Calculations on the reaction O-H* + Hf(NMe2)4 → O-Hf(NMe2)3* + HNMe2 (Hf(NMe2)4 = tetrakis(dimethylamido)hafnium) at a full inhibitor layer of aniline (bound by aniline + OH* → C6H6N* + H2O; 2.3 per nm²) on hydroxylated ZrO2(-111) in the monoclinic phase, with 4.5 bridging OH/nm² (1.33 nm² cell) with r2SCAN+rVV10 (remark: not checked against measurements) yield an adsorbed-product state energy with respect to the isolated reactants of -1.58 eV and a net reaction energy with reactants and products at infinite separation of -1.09 eV.

Calculations on Rh(CH3)Cl2(ads) → RhCl2(ads) + CH3(ads) on Rh(111) with optB88-vdW//rev-vdW-DF2 (remark: this method puts whole depositions too far uphill) yield a ΔEr (each adsorbed species calculated separately) of -0.12 eV.

Calculations on the reaction Ni(CH3N(CH2)CH2CH2N(CH3)CH3)Cl2* → NiCl2* + CH3N(CH2)CH2CH2N(CH3)CH3* on Ni/Si-terminated NiSi(111) with r2SCAN+rVV10//rev-vdW-DF2 (remark: this method puts whole depositions too far uphill) yield a ΔEr (each adsorbed species calculated separately) of -0.31 eV.

With rev-vdW-DF2//r2SCAN+rVV10, we obtain for the reaction [C5H14NSi]* + Si2Cl6 → Cl* + [C5H14NSi]Si(SiCl3)Cl2* at a full inhibitor layer of (dimethylamino)trimethylsilane (bound by SiMe3(NMe2) → SiC5H14N* + ½ H2; 2.0 per nm²) on pristine W(110) (1.48 nm² cell) (remark: not checked against measurements) an adsorbed-product state energy with respect to the isolated reactants of -0.12 eV.

With rev-vdW-DF2//r2SCAN+rVV10, we obtain for the reaction O-H* + MoCl5 → O-MoCl4* + HCl at a full inhibitor layer of butanoic acid (bound by nPrCOOH + OH* → C4H7O2* + H2O; 3.4 per nm²) on OH-terminated amorphous SiO2 (4.1 OH nm⁻²) (1.45 nm² cell) (remark: not checked against measurements; one patch of a glass that a learned potential made; the separated products may be too high; the slab has a lower form) a net reaction energy with reactants and products at infinite separation of 1.47 eV.

With optB88-vdW//r2SCAN+rVV10, we obtain for the reaction HfCp(NMe2)3 → C11H22HfN3* + H* (by C-H scission; HfCp(NMe2)3 = (cyclopentadienyl)tris(dimethylamido)hafnium) at a full inhibitor layer of C6H6 (bound by C6H6 → C6H6*; 2.5 per nm²), less one molecule per cell, on pristine Ru(0001) (1.57 nm² cell) (remark: not checked against measurements; the inhibitors move aside, over an unknown barrier) an adsorbed-product state energy with respect to the isolated reactants of -1.45 eV.

With optB88-vdW//rev-vdW-DF2, we obtain for SiClF2* dissociation to SiClF* and F* on Mo/Si-terminated t-MoSi2(110) (remark: not checked against measurements) a ΔEr (each adsorbed species calculated separately) of 0.75 eV.

With r2SCAN+rVV10//rev-vdW-DF2, we obtain for the reaction Ti(NH3)F2* → Ti(NH2)(HF)F* on N/Ti-terminated TiN(100) (remark: this method puts whole depositions too far uphill) a ΔEr (each adsorbed species calculated separately) of 1.43 eV.

Calculations on the reaction BH2Cl* → BHCl* + H* on Ir(111) with r2SCAN+rVV10//rev-vdW-DF2 (remark: not checked against measurements) yield a ΔEr (each adsorbed species calculated separately) of 0.00 eV.

With rev-vdW-DF2, we obtain for the reaction CH2NHC* → CH2NC* + H* on Ni-terminated δ-Ni2Si(100) (axes b < a < c) (remark: not checked against measurements) a ΔEr (each adsorbed species calculated separately) of -0.25 eV.

With r2SCAN+rVV10//rev-vdW-DF2, we obtain for Al(CH3)ClF* → AlClF* + CH3* on Al-terminated Al3Ti(110) (remark: this method puts whole depositions too far uphill) a ΔEr (each adsorbed species calculated separately) of 0.50 eV.

Calculations on the reaction AlH* → Al* + H* on Al-terminated θ-CuAl2(001) with optB88-vdW//rev-vdW-DF2 (remark: this method puts whole depositions too far uphill) yield a ΔEr (each adsorbed species calculated separately) of 0.00 eV.

With rev-vdW-DF2//r2SCAN+rVV10, we obtain for the etch step (*Si)3SiF + CF3(g) → (*Si)2SiF(CF3) + *Si• (CF3• breaking the Si-Si back bond) on Si(111):F with one F per top Si (1.15 nm² cell) (remark: not checked against measurements; its electronic state is in doubt) a product energy with respect to the separated reactants of -0.14 eV.

With RPBE//rev-vdW-DF2, we obtain for the reaction Hdmap* → dmap* + H* on Ni(111) (Hdmap: 1-dimethylamino-2-propanol, dmap: 1-dimethylamino-2-propoxide) (remark: not checked against measurements) a ΔEr (each adsorbed species calculated separately) of -0.43 eV.

Calculations on the reaction O-H* + HfCp2Me2 → O-Hf(C5H5)2Me* + CH4 (HfCp2Me2 = bis(cyclopentadienyl)dimethylhafnium) at a full inhibitor layer of acetylacetone (enol) (bound by Hacac + OH* → C5H7O2* + H2O; 3.3 per nm²), less one molecule per cell, on OH-terminated amorphous HfO2 (6.7 OH nm⁻²) (1.19 nm² cell) with ωB97M-V//r2SCAN+rVV10 (remark: not checked against measurements; one patch of a glass that a learned potential made) yield an adsorbed-product state energy with respect to the isolated reactants of 0.06 eV.

With r2SCAN+rVV10, we obtain for the ligand transfer O* + SOCl2 → O-SOCl* + Cl*, which hands Cl to a top Y atom (originally bonded to 5 O) on bare bixbyite Y2O3(111) (1.94 nm² cell) (remark: not checked against measurements; the ligand ends on another atom) a reaction energy from the separated reactants to the product, at the best site found of -4.14 eV.

With RPBE//rev-vdW-DF2, we obtain for the reaction Al(CH3CH(CH3)O)(CH3)* → Al(CH3CH(CH3)O)* + CH3* on Al-terminated γ-TiAl(110) (remark: this method puts whole depositions too far uphill) a ΔEr (each adsorbed species calculated separately) of 0.67 eV.

Calculations on the reaction O-H* + MoO2Br2 → O-MoOBr2(OH)* on amorphous Al2O3 with 7.2 OH per nm² (1.11 nm² cell) with ωB97M-V//r2SCAN+rVV10 (remark: not checked against measurements; one patch of a glass that a learned potential made; the slab has a lower form) yield an adsorbed-product state energy with respect to the isolated reactants of -0.99 eV.

Calculations on the reaction ScCl* → Sc* + Cl* on Al/Sc-terminated Al3Sc(111) precovered with 12.1 N per nm² (1.16 nm² cell) with optB88-vdW//rev-vdW-DF2 (remark: this method puts whole depositions too far uphill; the surface itself rearranges; the layer rearranges into a higher form than its reference, and a lower one may exist; the layer rearranges into a lower form than its reference; the layer has a lower arrangement that the search missed; may include a further rebuilding of the surface) yield a ΔEr (each adsorbed species calculated separately) of 0.50 eV.

With HSE06-D3(BJ)//r2SCAN+rVV10, we obtain for the reaction O-H* + Ru(cymene)(chd) → O-Ru(chd)(cymene·H)* (Ru(cymene)(chd) = (1,3-cyclohexadiene)(p-cymene)ruthenium) on amorphous WO3 with 4.1 OH per nm² (a model of tungsten's native oxide) (1.46 nm² cell) (remark: not checked against measurements; its electronic state is in doubt; one patch of a glass that a learned potential made) an adsorbed-product state energy with respect to the isolated reactants of -1.37 eV.

Calculations on the reaction NO* → N* + O* on Sc/Si-terminated ScSi(010) (axes c < a < b) with optB88-vdW//rev-vdW-DF2 (remark: not checked against measurements; the program warned about an electronic state) yield a ΔEr (each adsorbed species calculated separately) of -2.41 eV.

Calculations on the reaction Si-Si + H2O → Si-OH + H-Si of one molecule with one Si-Si bond in silicon-rich hydrogenated amorphous silicon nitride (SiN:H) with 13% H (modelled as Si52N56H16) (at one 2.6 Å bond picked for a low transition state, with the attacked Si bonded to 2 N and 2 Si, and the leaving Si to 1 N and 3 Si at angles of 109°, 112° and 126° to the bond) with r2SCAN+rVV10 (remark: this method missed its lab check on reaction energies; the glass is a bond-switching model) yield a ΔEr with respect to the isolated gas molecule and the empty glass host (exothermic if < 0) of -1.18 eV.

With HSE06-D3(BJ)//r2SCAN+rVV10, we obtain for the reaction O-H* + Ru(dmbd)(CO)3 → O-Ru(CO)3(dmbd·H)* (Ru(dmbd)(CO)3 = tricarbonyl(2,3-dimethylbutadiene)ruthenium) on amorphous TiO2 with 4.1 OH per nm² (1.46 nm² cell) (remark: not checked against measurements; one patch of a glass that a learned potential made) an adsorbed-product state energy with respect to the isolated reactants of -0.78 eV.

With optB88-vdW//rev-vdW-DF2, we obtain for the reaction SiH2SiH2* → 2 SiH2* on Si-terminated CoSi2(111) (remark: not checked against measurements; a bond is so stretched that an adsorbate may be little more than its pieces) a ΔEr (each adsorbed species calculated separately) of -0.08 eV.

Calculations on Nb(CH3)Cl* → NbCl* + CH3* on Si-terminated NbSi2(10-12) with rev-vdW-DF2 (remark: this method puts whole depositions too far uphill) yield a ΔEr (each adsorbed species calculated separately) of -0.58 eV.

With r2SCAN+rVV10, we obtain for the reaction HCOOH → O2CH* + H* (by O-H scission) on bare Mo(110) (1.12 nm² cell) (remark: not checked against measurements) a reaction energy with the products still adsorbed and the surface annealed, referenced to the separated reactants of -3.20 eV.

Calculations on the reaction Ru(C6H6)(chd) → C12H13Ru* + H* (by C-H scission; Ru(C6H6)(chd) = (benzene)(1,3-cyclohexadiene)ruthenium) on pristine Co(0001) (0.84 nm² cell) with rev-vdW-DF2//r2SCAN+rVV10 (remark: not checked against measurements) yield an adsorbed-product state energy with respect to the isolated reactants of -1.18 eV.

Calculations on the SiCl3CH2CHCH2* → CH2CHCH2* + SiCl3* step on Si-terminated RhSi(011), MnP prototype, with b < a < c with rev-vdW-DF2 (remark: not checked against measurements) yield a ΔEr (each adsorbed species calculated separately) of -0.79 eV.

With r2SCAN+rVV10, we obtain for the reaction O-H* + MoOF4 → O-MoOF3* + HF on OH-terminated amorphous Ta2O5 (4.7 OH nm⁻²) (1.27 nm² cell) (remark: not checked against measurements; one patch of a glass that a learned potential made; the slab has a lower form) an adsorbed-product state energy with respect to the isolated reactants of -1.88 eV, a net reaction energy with reactants and products at infinite separation of -1.13 eV and a desorption energy E_des of the gas-phase product of 0.75 eV.

Calculations on the reaction CH3* + H* → CH4(g) (recombinative desorption) at two bonded surface atoms (Si-CH3 and C-H) on otherwise H-covered 4H-SiC(11-20) (1.07 nm² cell) with r2SCAN+rVV10 (remark: not checked against measurements) yield a reaction energy including product desorption of 2.75 eV, a reaction energy ΔE before by-product desorption, products adsorbed of 2.56 eV and a desorption energy E_des (gaseous product) of 0.19 eV.

With ωB97M-V//r2SCAN+rVV10 with a CCSD(T) cluster correction, we obtain for the reaction BH2* + H* → BH* + H2(g) (elimination from an adsorbed fragment; the group's H leaves with the other site's H) at the two atoms of one dimer (Ge-BH2 and Ge-H) on otherwise H-terminated Si(001)-(2×1) (2.36 nm² cell) (remark: not checked against measurements; other bonds change too; the initial surface has a lower form; the surface rearranged as it relaxed) a reaction energy including product desorption of 1.26 eV and a reaction energy ΔE before by-product desorption, products adsorbed of 1.23 eV.

Calculations on the reaction O-H* + MoCl5 → O-MoCl4* + HCl at a full inhibitor layer of acetic acid (bound by AcOH + OH* → C2H3O2* + H2O; 5.6 per nm²), less one molecule per cell, on Cu2O(100) slab with 5.6 bridge-bonded OH per nm² (native Cu oxide model) (1.43 nm² cell) with HSE06-D3(BJ)//r2SCAN+rVV10 (remark: not checked against measurements; the separated products may be too high) yield a net reaction energy with reactants and products at infinite separation of -0.76 eV.